rev-vdW-DF2 gives H2O2(ad) on an Ir(111) slab preloaded with 3.1 acac ligands per nm² (1.61 nm² cell, acac: acetylacetonate) (remark: the layer has a lower arrangement that the search missed; the search may have missed a lower arrangement of the layer) a longest O-H bond length within the adsorbate of 0.99 Å and a O-O bond length within the adsorbate of 1.46 Å.